With PBEsol on HSE06 geometries, we obtain for antisite Si on the C sublattice complexed with Ti replacing Si (SiC–TiSi) in 4H-SiC (4H polytype, charge +1, spin 1/2, on the quasi-cubic site of C and the quasi-cubic site of Si, about C3v symmetry, nucleus: Si with 4 C at 1.89 to 1.90 Å, 3.36 Å from the atom with the most spin) a local spin population from Voronoi analysis of 0.002 electrons.
Calculations on an H atom (neighbours In at 1.80 Å (which has 5 O), In at 2.25 Å (5 O), In at 2.35 Å (5 O); nearest O at 2.28 and 2.45 Å) at an O vacancy with one H 3.4 Å away (charge -1; as H on metal; the missing O was bonded to 3 In and 1 Ga; the metals nearest to the vacant site are Ga at 1.5 Å, Zn at 1.9 Å, Ga at 2.2 Å, Zn at 3.2 Å and Ga at 3.3 Å) in amorphous form of InGaZnO4 with HSE06 on r²SCAN geometries (remark: such values missed their lab check, which had only other elements; a learned potential made the glass; metals trap two of the electrons, and in HSE06 such forms are almost never as stable as charge +1) yield a ²H QCC (C_Q) of 0.042 MHz and an EFG asymmetry parameter η of 0.14.
Calculations on dicobalt hexacarbonyl tert-butylacetylene (CCTBA) on bare tantalum (110) (adsorbed as the whole molecule, 0.81 per square nanometre) with vdW-DF2 (remark: partly dissociated, with a bond stretched by over 18%; at best metastable, as a reacted form is lower in r2SCAN+rVV10) yield a shortest C(adsorbate)-Ta(surface) bond length of 2.13 Å.
With DFT-r2SCAN, we obtain for Cu replacing Zn (CuZn) in zinc-blende ZnSe [F-43m] (spin magnetic moments of 1 and 0 μB in charge states 0 and -1, respectively) (remark: such energies were too low in their lab check) an Eem^vert (e⁻ capture, initial q = 0) of 1.24 eV, a vertical absorption energy for exciting an electron from the defect at charge -1 to the conduction band of 1.51 eV, a vertical emission energy for radiative hole capture at charge state -1 of 0.36 eV and a Franck-Condon photoionization energy for hole release from charge 0 of 0.64 eV.
With PBEsol on r²SCAN+rVV10 geometries, we obtain for a (101) superlattice of rutile TiO2 and ZrO2 (2 and 2 cation planes in turn, stress-free, space group P21/c, the ideal rutile cell's axes) (remark: not checked against measurements) an avg. O Born effective charge (BEC, aa component) of -2.81 e, a ⟨Z*bb⟩ of O of -2.95 e and a ⟨Z*cc⟩ of O of -3.40 e.
Calculations on an O atom (neighbours Ga at 1.82 Å (which has 4 O), Zn at 1.98 Å (4 O), Zn at 1.99 Å (4 O); 2.93 Å from the defect) at an O vacancy with one H 3.8 Å away (charge -1; as H on metal; the missing O was bonded to 1 In, 1 Ga and 2 Zn; the metals nearest to the vacant site are Zn at 1.6 Å, In at 1.6 Å, Zn at 2.1 Å, Zn at 2.4 Å and Ga at 2.9 Å) in amorphous InGaZnO_x (In/Ga/Zn molar ratio 1/1/4) with DFT-r2SCAN (remark: such values missed their lab check; a learned potential made the glass; it may ionize in a larger cell; metals trap two of the electrons, and in HSE06 such forms are almost never as stable as charge +1; the sign means little, as η is near 1) yield a ¹⁷O quadrupolar coupling constant C_Q of -3.50 MHz and an EFG asymmetry parameter η of 0.96.
Calculations on the gas-phase dissociative electron attachment e⁻ + Mn(OH)(hfac) → Mn(hfac)⁻ + OH (hfac: hexafluoroacetylacetonato) with ωB97M-V//ωB97X-D3(BJ) (remark: not checked against measurements; spin-contaminated) yield a thermochemical threshold Eth(0 K) of 2.48 eV.
Calculations on the reaction Ru(chd)(CO)3* → Ru(cyclo[CH2CHCHCHCHCH])(CO)3* + H* on Ru(10-11) (chd: 1,3-cyclohexadiene) with RPBE//rev-vdW-DF2 (remark: this method puts whole depositions too far uphill; an adsorbate's ring lies on the surface, and has nearly left its metal) yield a ΔE of reaction with adsorbates at infinite separation of -0.74 eV.
With DFT-HSE06, we obtain for Hf replacing Si complexed with Zr replacing Si (HfSi–ZrSi) in alpha-quartz SiO2 (charge +1, spin 1/2, about C1 symmetry, nucleus: Si with 4 O at 1.59 to 1.63 Å, 3.53 Å from the atom with the most spin) a local spin population from Voronoi analysis of 0.000 electrons and an atomic d spin population ρd (PAW sphere) of 0.001 electrons.
Calculations on the etch step SF4(g) → F (on 1 Zr) + SF3 (on 1 O and 2 Zr) (SF4 breaking its S-F bond) on bare monoclinic ZrO2(-111) (1.33 nm² cell) with r²SCAN+rVV10 yield a position of the slab's highest filled level prior to reaction, with the vacuum level set to zero of -6.88 eV, a lowest unoccupied level of the slab relative to the vacuum level before reaction of -2.72 eV and a change in outward dipole moment per cell from the initial surface to the adsorbed products of -0.16 e Å.
Calculations on the reaction O-H* + WF6 → O-WF5* + HF (first ligand exchange) on (-111) surface of monoclinic HfO2, hydroxylated with 2.3 terminal and 2.3 bridging OH plus 2.3 H2O per nm² (periodic cell with a 1.31 nm² cross section) with r²SCAN+rVV10 (remark: this method missed its lab check on barriers; a higher saddle may lie on the way; other bonds change too) yield an effective activation barrier E_eff (maximum height of any state above any preceding state, desorption included) of 1.44 eV.
Calculations on MoI3* → MoI2* + I* on the Si-terminated Mo5Si3(110) surface with r²SCAN+rVV10//rev-vdW-DF2 (remark: this method puts whole depositions too far uphill) yield a ΔE of reaction with adsorbates at infinite separation of -0.56 eV.
With PW6B95-D3(BJ)//ωB97X-D3(BJ), we obtain for an intermediate of the gas-phase ligand exchange Rh(EtCp)(chd) + AlCl3 → Rh(chd)Cl + Al(EtCp)Cl2 (singlet, with both the old and the new bonds; chd: 1,3-cyclohexadiene) (remark: not checked against measurements) an enthalpy minus the summed enthalpies of the isolated reactants, all at 298 K of -44.4 kJ/mol.
Calculations on the elementary step BH2OC(CF3)(CHC(CF3)(O))* → BH2* + hfac* over Rh(100) (hfac: hexafluoroacetylacetonate) with RPBE//rev-vdW-DF2 yield an energy of the activated complex relative to the reactant in the gas phase of 0.28 eV.
Calculations on Zn diffusion by exchange with a vacancy in Mo3Al [Pm-3n] (substitutional on the Mo site, paired with V_Mo) with DFT-r2SCAN (remark: not checked against measurements; an upper bound; activation energies built on it missed their lab check) yield an activation energy for migration in three dimensions of 3.43 eV and a highest saddle-point energy for solute jumps, relative to the most stable solute–vacancy pair of 1.81 eV.
With r²SCAN-D4/SMD//B3LYP-D4, we obtain for the HO2⁻-driven Si-O bond cleavage in water of the low-k OSG cluster model Si(CH3)2(OH)-OSi(OH)3, with HO2⁻ keeping its O-O bond (associative pathway, 3 additional explicit waters, etchant concentration 1 mol/L) (remark: this method missed its lab check) a reactant-complex free energy at 25 °C, referenced to the free reactants of -27.4 kJ/mol, an activation free energy ΔG‡ from the isolated reactants to TS1 at 25 °C (H transfer with formation of the Si-O bond) of 34.8 kJ/mol, a Gibbs free energy change for forming the intermediate adduct from the separated reactants at 25 °C of 21.0 kJ/mol, a relative free energy of TS2 at 25 °C (Si-O cleavage, separated reactants taken as zero) of 42.8 kJ/mol and a G_rel of the product complex (25 °C, reference: infinitely separated reactants) of -9.4 kJ/mol.